{"compound": "La2Ni5B4", "space_group": "C2/m, #12", "system": "r2SCAN structure, axes b < c < a", "method": "HSE06 + Boltzmann transport with a constant relaxation time", "remark": "the same calculation in r2SCAN missed its lab check on Hall coefficients for a constant mean free path; so anisotropic that a polycrystal's value can lie far from the mean", "ordinary weak-field Hall coefficient at 295 K (negative if electron-like) (averaged over directions) [×10⁻¹⁰ m³/C]": -3.96}
{"compound": "KPb2", "space_group": "P63/mmc", "system": "r2SCAN structure", "method": "HSE06 + Boltzmann transport with a constant mean free path", "remark": "the same calculation in r2SCAN missed its lab check", "ordinary weak-field Hall coefficient at 295 K (negative if electron-like) (field along a) [×10⁻¹⁰ m³/C]": -2.85, "ordinary weak-field Hall coefficient at 295 K (negative if electron-like) (field along c) [×10⁻¹⁰ m³/C]": 1.20, "ordinary weak-field Hall coefficient at 295 K (negative if electron-like) (averaged over directions) [×10⁻¹⁰ m³/C]": -1.50}
{"compound": "NbRhSi", "space_group": "Pnma, #62", "system": "r2SCAN structure, axes b < a < c", "method": "PBEsol + Boltzmann transport with a constant relaxation time", "remark": "the same calculation in r2SCAN missed its lab check on Hall coefficients for a constant mean free path; the mean Hall coefficient's sign depends on the scattering that is assumed", "ordinary weak-field Hall coefficient at 295 K (negative if electron-like) (field along a) [×10⁻¹⁰ m³/C]": -1.88, "ordinary weak-field Hall coefficient at 295 K (negative if electron-like) (field along b) [×10⁻¹⁰ m³/C]": 2.39, "ordinary weak-field Hall coefficient at 295 K (negative if electron-like) (field along c) [×10⁻¹⁰ m³/C]": -17.7, "ordinary weak-field Hall coefficient at 295 K (negative if electron-like) (averaged over directions) [×10⁻¹⁰ m³/C]": -5.73}
{"compound": "CaPd2P2", "space_group": "I4/mmm, #139", "system": "r2SCAN structure", "method": "r²SCAN+SOC + Boltzmann transport with a constant mean free path", "remark": "the same calculation in r2SCAN missed its lab check; the mean Hall coefficient's sign depends on the scattering that is assumed", "ordinary weak-field Hall coefficient at 295 K (negative if electron-like) (field along a) [×10⁻¹⁰ m³/C]": 0.020, "ordinary weak-field Hall coefficient at 295 K (negative if electron-like) (field along c) [×10⁻¹⁰ m³/C]": 0.448, "ordinary weak-field Hall coefficient at 295 K (negative if electron-like) (averaged over directions) [×10⁻¹⁰ m³/C]": 0.163}
{"compound": "Nb3Ir", "space_group": "Pm-3n, #223", "method": "r²SCAN + Boltzmann transport with electron-phonon scattering", "remark": "this method missed its lab check on Hall coefficients for a constant mean free path", "ordinary weak-field Hall coefficient at 295 K (negative if electron-like) [×10⁻¹⁰ m³/C]": 1.20, "phonon-limited Hall mobility at 295 K [cm²/(V s)]": 4.1}
{"compound": "YAlGe", "space_group": "Cmcm, #63", "system": "r2SCAN structure, axes a < c < b", "method": "PBEsol + Boltzmann transport with a constant mean free path", "remark": "the same calculation in r2SCAN missed its lab check; a component's sign depends on the scattering that is assumed; so anisotropic that a polycrystal's value can lie far from the mean", "ordinary weak-field Hall coefficient at 295 K (negative if electron-like) (field along a) [×10⁻¹⁰ m³/C]": 0.311, "ordinary weak-field Hall coefficient at 295 K (negative if electron-like) (field along b) [×10⁻¹⁰ m³/C]": 0.133, "ordinary weak-field Hall coefficient at 295 K (negative if electron-like) (field along c) [×10⁻¹⁰ m³/C]": 11.4, "ordinary weak-field Hall coefficient at 295 K (negative if electron-like) (averaged over directions) [×10⁻¹⁰ m³/C]": 3.93}
{"compound": "HfMoP", "space_group": "P-62m, #189", "system": "r2SCAN structure", "method": "r²SCAN + Boltzmann transport with a constant relaxation time", "remark": "this method missed its lab check on Hall coefficients for a constant mean free path; the mean Hall coefficient's sign depends on the scattering that is assumed; so anisotropic that a polycrystal's value can lie far from the mean", "ordinary weak-field Hall coefficient at 295 K (negative if electron-like) (field along a) [×10⁻¹⁰ m³/C]": 1.57, "ordinary weak-field Hall coefficient at 295 K (negative if electron-like) (field along c) [×10⁻¹⁰ m³/C]": -9.79, "ordinary weak-field Hall coefficient at 295 K (negative if electron-like) (averaged over directions) [×10⁻¹⁰ m³/C]": -2.22}
{"compound": "fluorite-type LuH2", "space_group": "Fm-3m", "system": "r2SCAN structure", "method": "r²SCAN + Boltzmann transport with a constant relaxation time", "remark": "this method missed its lab check on Hall coefficients for a constant mean free path", "ordinary weak-field Hall coefficient at 295 K (negative if electron-like) [×10⁻¹⁰ m³/C]": 0.021}
{"compound": "Heusler Pd2ZrAl", "space_group": "Fm-3m", "system": "r2SCAN structure", "method": "HSE06 + Boltzmann transport with a constant mean free path", "remark": "the same calculation in r2SCAN missed its lab check; the lattice has imaginary phonons at 295 K in one or more functionals", "ordinary weak-field Hall coefficient at 295 K (negative if electron-like) [×10⁻¹⁰ m³/C]": 0.019}
{"compound": "Cu3Au-type PtCu3", "method": "PBEsol + Boltzmann transport with electron-phonon scattering", "remark": "the same calculation in r2SCAN missed its lab check on Hall coefficients for a constant mean free path", "ordinary weak-field Hall coefficient at 295 K (negative if electron-like) [×10⁻¹⁰ m³/C]": -0.192, "phonon-limited Hall mobility at 295 K [cm²/(V s)]": 5.8}
{"compound": "Y2Ni12P7", "space_group": "P-6, #174", "system": "r2SCAN structure", "method": "LAK + Boltzmann transport with a constant relaxation time", "remark": "the same calculation in r2SCAN missed its lab check on Hall coefficients for a constant mean free path; so anisotropic that a polycrystal's value can lie far from the mean", "ordinary weak-field Hall coefficient at 295 K (negative if electron-like) (field along a) [×10⁻¹⁰ m³/C]": 2.77, "ordinary weak-field Hall coefficient at 295 K (negative if electron-like) (field along c) [×10⁻¹⁰ m³/C]": 3.44, "ordinary weak-field Hall coefficient at 295 K (negative if electron-like) (averaged over directions) [×10⁻¹⁰ m³/C]": 3.00}
{"compound": "Pd3Bi2S2", "space_group": "C2/m, #12", "system": "r2SCAN structure, axes c < b < a", "method": "PBEsol + Boltzmann transport with a constant mean free path", "remark": "the same calculation in r2SCAN missed its lab check; so anisotropic that a polycrystal's value can lie far from the mean", "ordinary weak-field Hall coefficient at 295 K (negative if electron-like) (averaged over directions) [×10⁻¹⁰ m³/C]": 0.226}